Simulation summary

* Ba4O10Zr3 (I4/mmm, No. 139): rigid-ion Morse (force field) (remark: without LO-TO splitting) highest phonon wavenumber at q = 0 (without LO–TO splitting) 827 cm-1
* As3B4P (Cm, No. 8): optB86b-vdW mixing energy relative to BAs and BP in the P63mc structure 13.55 meV per atom
* CoSn2 (cobalt distannide) (I4/mcm, No. 140): GGA-PBEsol ab-plane electron-phonon resistivity at 300 K 10.81 μΩ cm, phonon-limited electrical resistivity ρc at 300 K 23.21 μΩ cm, e-ph coupling constant 0.244, mean free path of electrons at 300 K 11.59 nm
* RuB2 (Pmmn): HSE06 hybrid DFT near-Fermi-level density of states (DOS, window half-width ≈ 0.2 eV) 0.121 states/eV per atom
* Ca2ZnTe3 (P-3m1): SCAN+rVV10 computed lowest direct bandgap 1.627 eV
* Ca6SSe4Te (C2/m, No. 12): SCAN (remark: doubtful: it includes the strain energy of another functional's geometry) E_f -2.22 eV atom⁻¹
* GaIn5P4Sb2 (C222, No. 21), uniaxially strained by -0.5% along [010]: SG4 (remark: without LO-TO splitting) highest phonon wavenumber at q = 0 (without LO–TO splitting) 324 cm-1
* Mg4CdS5 (I-4m2): r2SCAN meta-GGA unit cell dimension a 4.038 Å, c-axis length 28.46 Å, mass density 2.647 g/cm^3, average distance from each atom to its closest neighbor 2.461 Å